We ran r2SCAN on a Zn atom (bonded to 4 O; 3.35 Å from the defect) at an O vacancy holding one H (charge +1; as H on metal; the missing O was bonded to 1 In and 2 Ga; nearest metals Ga at 1.9 Å, Ga at 2.1 Å, In at 2.3 Å, Zn at 2.8 Å and Zn at 3.1 Å) in amorphous-phase InGaZnO$_4$ (remark: such values missed their lab check; a learned potential made the glass; includes a lasting rearrangement of the glass) and found that its ⁶⁷Zn C_Q is 21.3 MHz and its quadrupolar asymmetry parameter η$_Q$ is 0.19.
We ran r2SCAN on a Zn atom (bonded to 4 O and 1 H; to 4 O without the defect; 1.87 Å from the defect) at interstitial H (charge -1; as H on metal; nearest metals In at 1.8 Å, Zn at 1.9 Å, Zn at 1.9 Å, Zn at 2.3 Å and Ga at 3.2 Å) in non-crystalline In–Ga–Zn oxide with [In]:[Ga]:[Zn] = 2:1:1 (remark: such values missed their lab check; a learned potential made the glass; usually not the lowest form at this charge) and found that its ⁶⁷Zn C_Q is 20.9 MHz and its quadrupolar asymmetry parameter η$_Q$ is 0.47.
We ran HSE06 on r²SCAN geometries on a Zn atom (bonded to 4 O; 3.86 Å from the defect) at an O vacancy holding one H (charge +1; as H on metal; the missing O was bonded to 3 In and 1 Zn; nearest metals In at 1.9 Å, Zn at 2.0 Å, In at 2.5 Å, In at 3.1 Å and Zn at 3.5 Å) in non-crystalline In–Ga–Zn oxide with [In]:[Ga]:[Zn] = 4:2:3 (remark: such values missed their lab check; a learned potential made the glass) and found that its ⁶⁷Zn C_Q is 34.9 MHz.
When a Zn atom (bonded to 4 O; 3.37 Å from the defect) at interstitial H (charge -1; as H on metal; nearest metals Ga at 1.6 Å, Zn at 1.9 Å, Zn at 2.6 Å, Ga at 2.7 Å and Ga at 3.1 Å) in non-crystalline In–Ga–Zn oxide with [In]:[Ga]:[Zn] = 1:3:6 is calculated with r2SCAN (remark: such values missed their lab check; a learned potential made the glass; usually not the lowest form at this charge), the ⁶⁷Zn C_Q is 35.8 MHz and the quadrupolar asymmetry parameter η$_Q$ is 0.17.
We ran HSE06 on r²SCAN geometries on a Zn atom (bonded to 4 O; 3.44 Å from the defect) at an O vacancy (charge +2; the missing O was bonded to 3 In and 2 Zn; nearest metals In at 2.0 Å, In at 2.4 Å, Zn at 2.5 Å, Zn at 2.7 Å and In at 2.7 Å) in amorphous In-Zn oxide (In:Zn = 1:1) (remark: such values missed their lab check; a learned potential made the glass; the sign means little, as η is near 1) and found that its ⁶⁷Zn C_Q is -18.0 MHz.